Calculated properties

We ran r²SCAN+rVV10 on a neutral Ti monovacancy (site 1 of 2) in Ti2HfO6 [Cm] (36-atom simulation cell, with respect to the elemental phases) and found that its formation energy is 15.93 eV.
We ran r²SCAN+SOC on a neutral Ag-on-Cu antisite defect (site 2 of 3) in Cu7Ag [Cmmm] (32-atom supercell, Cu-rich conditions) (remark: doubtful: it includes the strain energy of another functional's geometry) and found that its formation energy is -0.04 eV.
We ran r2SCAN on a neutral Ba interstitial in BaCoSi [P4/nmm] (24-atom cell, from the pure elements) (remark: doubtful) and found that its formation energy is 2.21 eV.
When a neutral Al-on-Li antisite in LiAl5O8 [P4332] (56-atom cell, from the pure elements) is calculated with r2SCAN, the formation energy is 7.03 eV.
When a neutral Pd monovacancy in Ni3PdB2 [Fmm2] (36-atom simulation cell, with respect to the elemental phases) is calculated with PBEsol, the formation energy is 1.24 eV.
We ran r2SCAN on a neutral Ti-on-Al antisite defect in D019 Al3Ti (48-atom supercell, Ti-rich conditions) and found that its formation energy is -0.61 eV.
We ran revTPSS on a neutral Pt vacancy in TiPtAl [P63/mmc] (36-atom cell, from the pure elements) (remark: doubtful: it includes the strain energy of another functional's geometry) and found that its formation energy is 3.28 eV.
When a neutral Ti monovacancy in AlTiSr2O6 [Fm-3m] (40-atom simulation cell, with respect to the elemental phases) is calculated with MACE-MPA-0 (machine-learned potential), the formation energy is 13.83 eV.
When a neutral Pd monovacancy (next to 8 Pd and 4 Sr) in Pd6TiSr [P4/mmm] (32-atom simulation cell, with respect to the elemental phases) is calculated with PBEsol, the formation energy is 0.59 eV.
When a neutral La monovacancy in InPt3La2Si4 [P-4m2] (30-atom simulation cell, with respect to the elemental phases) is calculated with r2SCAN, the formation energy is 4.72 eV.
When a neutral Ge-on-Ni antisite defect in NiHf4Ge [I422] (24-atom simulation cell, with respect to the elemental phases) is calculated with SevenNet-l3i5 (machine-learned potential), the formation energy is -1.21 eV.
We ran LDA on a neutral P monovacancy in AlBNP [R3m] (64-atom simulation cell, with respect to the elemental phases) (remark: doubtful: it includes the strain energy of another functional's geometry) and found that its formation energy is 4.69 eV.
When a neutral Nb-on-W antisite defect in NbW2TiSe8 [P-6m2] (36-atom simulation cell, with respect to the elemental phases) is calculated with optB88-vdW (remark: doubtful: it includes the strain energy of another functional's geometry), the formation energy is -0.94 eV.
We ran HSE06 on a neutral Nb vacancy (15-fold site) in Nb3AlC [Cmcm] (30-atom cell, from the pure elements) (remark: doubtful: it includes the strain energy of another functional's geometry) and found that its formation energy is 4.23 eV.
When a neutral Cd monovacancy (site 3 of 3) in Cd3Pb4S5Te2 [P1] (28-atom simulation cell, with respect to the elemental phases) is calculated with PET-OMat-S (machine-learned potential), the formation energy is 1.56 eV.
When a neutral F monovacancy in KBPO4F [Cc] (48-atom simulation cell, with respect to the elemental phases) is calculated with SevenNet-0 (machine-learned potential), the formation energy is 4.63 eV.
When a neutral Mg monovacancy (site 5 of 5) in MnMg15 [P-6m2] (48-atom supercell, Mg-rich conditions) is calculated with r2SCAN (remark: doubtful: it includes the strain energy of another functional's geometry), the formation energy is 1.03 eV.
We ran r2SCAN on a neutral H interstitial defect in GaMnInF6 [P312] (27-atom simulation cell, with respect to the elemental phases) and found that its formation energy is 2.12 eV.
We ran r2SCAN on a neutral F interstitial defect in ordered Li3As0.5Sb0.5 [P-6m2] (24-atom simulation cell, with respect to the elemental phases) (remark: doubtful: it includes the strain energy of another functional's geometry) and found that its formation energy is -4.25 eV.
When a neutral B interstitial in HfV2P [Cmcm] (24-atom cell, from the pure elements) is calculated with r2SCAN, the formation energy is -0.21 eV.
We ran HSE06 on a neutral N monovacancy (site 1 of 4) in Nb2Zr3CN4 [Cm] (30-atom simulation cell, with respect to the elemental phases) (remark: doubtful: it includes the strain energy of another functional's geometry) and found that its formation energy is 2.14 eV.
We ran PBEsol+D3 on a neutral P vacancy (next to 2 Al and 2 Ga) in GaAl2P2As [Cm] (36-atom cell, from the pure elements) (remark: doubtful: it includes the strain energy of another functional's geometry) and found that its formation energy is 3.75 eV.
We ran PBEsol on a neutral Ag-on-Pt antisite defect (next to 2 Ag, 2 Hf and 8 Pt) in AgPt6Hf [P4/mmm] (32-atom simulation cell, with respect to the elemental phases) and found that its formation energy is 0.55 eV.
When a neutral Si-on-Hf antisite defect in HfSi2O6 [C2/c] (36-atom simulation cell, with respect to the elemental phases) is calculated with PBEsol, the formation energy is 4.06 eV.